Q: What does r2SCAN, with independent particles give for Zn₂Ni₄NbTa [P4/mmm, tetragonal]?
A: The k_film(365 nm) is 3.06 and the n (film, λ = 365 nm) is 3.51.

Task: estimate the r2SCAN+rVV10 result for Sr₂GeAs₄ [I4̄2d, tetragonal].
Answer: G-modulus 17 GPa and Young's modulus (Y) 46 GPa

Task: estimate the r2SCAN result for MgCaS₂ [R3̄m, rhombohedral].
Answer: bulk elastic modulus 70 GPa

Task: estimate the r2SCAN result for the hexagonal CoMnSi (0001) surface (remark: perhaps lowered by a distortion).
Answer: surface energy σ 1.5 J m⁻²